DFT results

amorphous HfO2 with 6.7 OH per nm², reaction C4H12NSi* + H2O → C4H13NOSi + H* at a full inhibitor layer of bis(dimethylamino)dimethylsilane (bound by SiMe2(NMe2)2 + H* → SiC4H12N* + C2H7N; 1.7 per nm²), 1.19 nm² cell; r²SCAN+rVV10 (remark: one patch of a glass that a learned potential made; the saddle covers only part of the step); Bader charge of the reacting Si atom at the transition state: 3.08 e; Bader charge of the reacting H atom at the transition state: 0.60 e
ZrCp(NMe2)3 adsorbed on hydroxylated wurtzite ZnO(10-10), with 3.0 terminal OH, 3.0 bridging OH and 3.0 H2O per nm², coverage 0.75 per nm², reacted: ZrC11H24N3 (with H from the surface, on O); r²SCAN+rVV10 (remark: not checked against measurements; other products may be lower); reactive adsorption energy from the gas (negative if exothermic): -1.74 eV
gas-phase reaction Hf(nPr)Cl3 → HfHCl3 + propene; transition-state theory on ωB97M-V//PBE0-D3(BJ) (remark: not checked against measurements; the saddle lies below the separated products); log10 of the high-pressure rate constant in s⁻¹ (200 °C): 0.0; log10 of the high-pressure rate constant in s⁻¹ (300 °C): 2.3; log10 of the high-pressure rate constant in s⁻¹ (400 °C): 3.9
hcp-Hf symmetric tilt GB, GB plane (20-23), tilt axis [1-210]; GGA-PBEsol (remark: the same calculation in r2SCAN missed its lab check); grain boundary energy: 0.742 J/m²